Calculated properties

* InS (C2/m, #12), +3% biaxial strain parallel to (010), zero out-of-plane strain: PBE+D3(BJ) mean nearest-neighbour distance 2.594 Å, distance from indium to the closest atom in its first coordination shell 2.594 Å, maximum distance from In to its first-shell neighbors 2.854 Å
* TiAsCl (P3m1), +1% biaxial strain in the (0001) plane, other dimensions held: PBE+D3(BJ) mean nearest-neighbour distance 2.508 Å, distance from arsenic to the closest atom in its first coordination shell 2.480 Å, maximum distance from As to its first-shell neighbors 2.480 Å
* ordered W₀.₇₅Mo₀.₂₅Si₂ (C2/m, #12), -2.25% uniaxial deformation along [100], cell otherwise fixed: DFT-PBEsol mean nearest-neighbour distance 2.570 Å, distance from tungsten to the closest atom in its first coordination shell 2.574 Å, maximum distance from W to its first-shell neighbors 2.607 Å
* ordered In₀.₅Al₀.₅Bi (F-43m, #216), cell parameters taken from InAlSb₂: DFT-PBEsol mean nearest-neighbour distance 2.717 Å, average Bi-site bond length (4 nearest neighbors) 2.748 Å
* ordered In₀.₅Ga₀.₅Te (I222, #23), +2% biaxial strain parallel to (010), zero out-of-plane strain: DFT-PBE mean nearest-neighbour distance 2.928 Å, distance from gallium to the closest atom in its first coordination shell 2.699 Å, maximum distance from Ga to its first-shell neighbors 3.736 Å
* Al₃In₃LuMg (P-4m2, #115), cell parameters taken from MgLuIn₃Ga₃: DFT-PBEsol mean nearest-neighbour distance 3.013 Å, average Al-site bond length (12 nearest neighbors) 3.064 Å
* O₂V(R), +1.5% shear, axes [001] and [110]: DFT-PBE mean nearest-neighbour distance 1.921 Å, distance from vanadium to the closest atom in its first coordination shell 1.917 Å, maximum distance from V to its first-shell neighbors 1.946 Å
* NbO₆Sr₂Zr (P4/mmm, #123), cell parameters taken from Sr₂TiNbO₆: DFT-PBE mean nearest-neighbour distance 2.156 Å, average Zr-site bond length (6 nearest neighbors) 2.014 Å
* FeIrNi₂ (Pmm2, #25), +1.5% uniaxial deformation along [010], cell otherwise fixed: DFT-PBE mean nearest-neighbour distance 2.532 Å, distance from iridium to the closest atom in its first coordination shell 2.565 Å, maximum distance from Ir to its first-shell neighbors 2.678 Å
* ordered Ge₁.₅Si₁.₅N₄ (Cc, #9), +2.4% biaxial strain parallel to (001), zero out-of-plane strain: DFT-PBE mean nearest-neighbour distance 1.796 Å, distance from nitrogen to the closest atom in its first coordination shell 1.763 Å, maximum distance from N to its first-shell neighbors 1.912 Å
* BrOY, 2D slab: DFT-PBEsol mean nearest-neighbour distance 2.517 Å, vertical distance between the top and bottom atoms 5.545 Å, unit cell dimension a 3.789 Å, average Y-site bond length (4 nearest neighbors) 2.204 Å
* SSn, 2D slab, cell parameters taken from SnSe: DFT-PBEsol mean nearest-neighbour distance 2.548 Å, vertical distance between the top and bottom atoms 2.724 Å, average S-site bond length (5 nearest neighbors) 2.917 Å
* Ti2CN (P4/mmm), +1.6% uniaxial strain along [100], other dimensions held: DFT-PBEsol mean nearest-neighbour distance 2.124 Å, distance from titanium to the closest atom in its first coordination shell 2.124 Å, maximum distance from Ti to its first-shell neighbors 2.141 Å
* GaInO₃ (R-3c, #167), cell parameters taken from InAlO₃: DFT (r2SCAN) mean nearest-neighbour distance 1.942 Å, average Ga-site bond length (6 nearest neighbors) 1.921 Å
* PbSiGe2 (P3m1), -2.25% uniaxial strain along [11-20], other dimensions held: DFT-PBEsol mean nearest-neighbour distance 2.473 Å, distance from germanium to the closest atom in its first coordination shell 2.402 Å, maximum distance from Ge to its first-shell neighbors 2.708 Å
* GaTe, 2D slab, uniaxial strain εyy = +1%, y in-plane and ⊥ shortest lattice vector: DFT-PBEsol mean nearest-neighbour distance 2.552 Å, vertical distance between the top and bottom atoms 4.975 Å, distance from tellurium to the closest atom in its first coordination shell 2.666 Å, maximum distance from Te to its first-shell neighbors 2.673 Å, in-plane transverse strain -0.198 %
* CoH₂O₂ (P-3m1, #164), +1.6% biaxial strain parallel to (0001), zero out-of-plane strain: r²SCAN+rVV10 mean nearest-neighbour distance 1.195 Å, distance from oxygen to the closest atom in its first coordination shell 0.969 Å, maximum distance from O to its first-shell neighbors 0.969 Å
* AlHO₂ (Cm, #8), cell parameters taken from HCrO₂: DFT-PBEsol mean nearest-neighbour distance 1.373 Å, average Al-site bond length (6 nearest neighbors) 1.947 Å
* Co3NiAl4 (R3), -1.5% uniaxial strain along [11-20], other dimensions held: DFT-PBE mean nearest-neighbour distance 2.383 Å, distance from cobalt to the closest atom in its first coordination shell 2.368 Å, maximum distance from Co to its first-shell neighbors 2.884 Å
* AgGaSeTe (Fmmm), on the lattice of InGaSeTe: DFT-PBEsol mean nearest-neighbour distance 2.715 Å, average Ag-site bond length (10 nearest neighbors) 3.376 Å
* CdSe₂Sn (P3m1, #156), cell parameters taken from PbCdSe₂: DFT-PBE mean nearest-neighbour distance 2.760 Å, average Sn-site bond length (4 nearest neighbors) 2.972 Å
* ordered Ge₀.₆₂₅Si₀.₃₇₅ (R3m, #160), +3% biaxial strain parallel to (0001), zero out-of-plane strain: DFT (LDA) mean nearest-neighbour distance 2.418 Å, distance from silicon to the closest atom in its first coordination shell 2.367 Å, maximum distance from Si to its first-shell neighbors 2.449 Å
* stishovite (O₂Si) (P4₂/mnm, #136), +1.5% shear, axes [110] and [001]: DFT-PBEsol mean nearest-neighbour distance 1.763 Å, distance from silicon to the closest atom in its first coordination shell 1.757 Å, maximum distance from Si to its first-shell neighbors 1.814 Å
* Br₂K₂P₂Zn₃ (Ima2, #46), +3% shear, axes [001] and [100]: DFT-PBE mean nearest-neighbour distance 2.612 Å, distance from potassium to the closest atom in its first coordination shell 3.395 Å, maximum distance from K to its first-shell neighbors 4.367 Å
* Cu₂InO₄Sc (C2/m, #12), +3% biaxial strain parallel to (010), zero out-of-plane strain: DFT (r2SCAN) mean nearest-neighbour distance 1.956 Å, distance from indium to the closest atom in its first coordination shell 2.208 Å, maximum distance from In to its first-shell neighbors 2.267 Å
* ordered In₀.₆Ga₀.₄Sb (Cm, #8), +2.4% uniaxial deformation along [100], cell otherwise fixed: DFT (r2SCAN) mean nearest-neighbour distance 2.749 Å, distance from gallium to the closest atom in its first coordination shell 2.681 Å, maximum distance from Ga to its first-shell neighbors 2.727 Å
* PdSe2O5 (C2/c), +2.25% shear strain between [001] and [010]: rev-vdW-DF2 mean nearest-neighbour distance 1.773 Å, distance from selenium to the closest atom in its first coordination shell 1.715 Å, maximum distance from Se to its first-shell neighbors 1.825 Å
* GaAlAs2 (R3m), on the lattice of GaAlP2: DFT-PBEsol mean nearest-neighbour distance 2.362 Å, average As-site bond length (4 nearest neighbors) 2.362 Å
* ordered Ge₀.₂₅Si₀.₇₅O₂ (C2/m, #12), +2% biaxial strain parallel to (100), zero out-of-plane strain: DFT-PBEsol mean nearest-neighbour distance 1.803 Å, distance from oxygen to the closest atom in its first coordination shell 1.787 Å, maximum distance from O to its first-shell neighbors 1.925 Å
* LaO₁₂Pb₃Ta₃ (R3m, #160), +2% uniaxial deformation along [0001], cell otherwise fixed: DFT-PBEsol mean nearest-neighbour distance 2.070 Å, distance from lead to the closest atom in its first coordination shell 2.440 Å, maximum distance from Pb to its first-shell neighbors 3.067 Å
* GaP₂Sb (P3m1, #156), cell parameters taken from GaAlP₂: DFT (LDA) mean nearest-neighbour distance 2.325 Å, average Sb-site bond length (4 nearest neighbors) 2.501 Å
* GeGa2Te4 (R-3m), on the lattice of GeSc2Te4: r²SCAN+D3(BJ) mean nearest-neighbour distance 2.747 Å, average Ga-site bond length (3 nearest neighbors) 2.690 Å